First-principles data

Compound  System  Functional  Remark  Axial ¹⁰⁵Pd hyperfine coupling b (A∥ = a + 2b) [MHz]
baddeleyite-type HfO2  palladium dopant on a hafnium site (Pd_Hf), charge +1, spin 1/2, about C1 symmetry, nucleus: Pd with 6 O at 1.94 to 2.11 Å, part of the defect, 2.01 Å from the atom with the most spin  HSE06  transition-metal guests' couplings missed their lab check; the orbital term is left out, and may be large  3.64
β-Ga2O3  palladium dopant on a gallium site (Pd_Ga), charge 0, spin 1/2, on the Ga site with 6 O at a mean 2.00 Å, about C1 symmetry, nucleus: Pd with 6 O at 2.00 to 2.23 Å, part of the defect and with the most spin  r2SCAN on HSE06 geometries  transition-metal guests' couplings missed their lab check; the orbital term is left out, and may be large  -34.9